Formula, System, Method, Remark, "Eth (thermochemical, 0 K) [eV]"
gas-phase ion-pair formation e⁻ + Ga(acac)3 → Ga(acac)2⁺ + acac⁻ + e⁻, acac: acetylacetonato, ωB97M-V//ωB97X-D3(BJ), not checked against measurements, 6.03
reaction CF2=CH(g) + e⁻ → C2HF⁺(g) + F⁻(g) + e⁻, "parent molecule: 2,2-difluorovinyl radical", PBE0-D3(BJ)//ωB97X-D3(BJ), not checked against measurements, 10.62
gas-phase dissociative electron attachment e⁻ + Ir(OMe)2 → Ir(OMe) + OCH3⁻, -, r2SCAN-D4//ωB97X-D3(BJ), not checked against measurements; a ground state's spin is unsure, 2.22
gas-phase dissociative ionization e⁻ + Ta(NtBu)F → Ta(NtBu) + F⁺ + 2 e⁻, -, r2SCAN-D4//ωB97X-D3(BJ), not checked against measurements, 23.92
fragmentation of an isolated P(NH2)2 molecule into P(NH2)⁻ and NH2 upon electron attachment, -, r2SCAN-D4//ωB97X-D3(BJ), not checked against measurements, 2.66
loss of Cl⁻ from LaCl2I on gas-phase electron attachment to leave neutral LaClI, -, PBE0-D3(BJ)//ωB97X-D3(BJ), not checked against measurements, 1.70
gas-phase dissociative electron attachment e⁻ + MgMe(OH) → MgMe⁻ + OH, -, r2SCAN-D4//ωB97X-D3(BJ), not checked against measurements, 3.80
the gas-phase ion-pair formation e⁻ + nBuSH → CH2CH2SH⁻ (as loosely held pieces) + C2H5⁺ + e⁻, parent molecule: 1-butanethiol, CCSD(T)//ωB97X-D3(BJ), not checked against measurements, 9.69
formation of the ReF5⁺/O⁻ ion pair in electron collisions with free ReOF5 molecules, -, PBE0-D3(BJ)//ωB97X-D3(BJ), not checked against measurements, 13.68
WH2Cl2⁻ formation by electron attachment to gas-phase WH2Cl3 with loss of a neutral chlorine atom, -, ωB97M-V//ωB97X-D3(BJ), not checked against measurements; a structure keeps a stray imaginary mode, 1.67
gas-phase EI fragmentation WBr2 + e⁻ → [WBr]⁺ + Br + 2e⁻, -, PBE0-D3(BJ)//ωB97X-D3(BJ), not checked against measurements, 11.73
WBr3⁻ formation by electron attachment to gas-phase WOBr3 with loss of a neutral oxygen atom, -, ωB97M-V//ωB97X-D3(BJ), not checked against measurements, 4.78
the gas-phase dissociative electron attachment e⁻ + MoO2FCl → MoO2Cl⁻ + F, -, CCSD(T)//ωB97X-D3(BJ), not checked against measurements; some of this molecule's thresholds have a large triples correction; a ground state's spin is unsure, 3.14
the gas-phase dissociative ionization e⁻ + AlMe2(nPr) → AlMe2⁺ + nPr + 2 e⁻, -, r2SCAN-D4//ωB97X-D3(BJ), not checked against measurements, 9.28
formation of the NbFCl2⁺/Cl⁻ ion pair in electron collisions with free NbFCl3 molecules, -, B2GP-PLYP-D3(BJ)//ωB97X-D3(BJ), not checked against measurements, 8.71
the gas-phase ion-pair formation e⁻ + InClBr2 → InClBr⁺ + Br⁻ + e⁻, -, ωB97M-V//ωB97X-D3(BJ), not checked against measurements, 7.82
the gas-phase ion-pair formation e⁻ + InCl2(OCH2CF3) → InCl(OCH2CF3)⁺ + Cl⁻ + e⁻, -, PBE0-D3(BJ)//ωB97X-D3(BJ), not checked against measurements, 7.87
loss of H⁻ from SiHBr2 on gas-phase electron attachment to leave neutral SiBr2, -, B2GP-PLYP-D3(BJ)//ωB97X-D3(BJ), not checked against measurements, 1.50
gas-phase dissociative ionization e⁻ + MgH(tBu) → MgH + tBu⁺ + 2 e⁻, -, B2GP-PLYP-D3(BJ)//ωB97X-D3(BJ), not checked against measurements, 8.72
the gas-phase dissociative ionization e⁻ + BCl2I → BClI + Cl⁺ + 2 e⁻, -, CCSD(T)//ωB97X-D3(BJ), not checked against measurements, 17.85
gas-phase dissociative electron attachment e⁻ + Se(OEt)2 → Se(OEt) + OEt⁻, -, CCSD(T)//ωB97X-D3(BJ), not checked against measurements, 0.86
gas-phase dissociative ionization e⁻ + Ni(OMe) → Ni + OCH3⁺ (rearranged) + 2 e⁻, -, r2SCAN-D4//ωB97X-D3(BJ), not checked against measurements; the double hybrid and the other functionals disagree; an electronic state is unsure, 10.21
gas-phase dissociative electron attachment e⁻ + TiMeCl2 → TiMeCl + Cl⁻, -, ωB97M-V//ωB97X-D3(BJ), not checked against measurements, 1.14
loss of Cl⁻ from CuCl2 on gas-phase electron attachment to leave neutral CuCl, -, ωB97M-V//ωB97X-D3(BJ), not checked against measurements; the double hybrid and the other functionals disagree, -1.05